Crystal & System & Functional & Remark & C_Q(¹⁷O) [MHz] \\
\hline
amorphous InGaZnO$_4$ with a low mass density of 5.53 g cm⁻³ & O atom (bonded to 2 In and 2 Zn at 1.96 to 2.17 Å), defect-free, quenched sample 1 & r²SCAN with semicore states & such values missed their lab check; a learned potential made the glass & 3.24 \\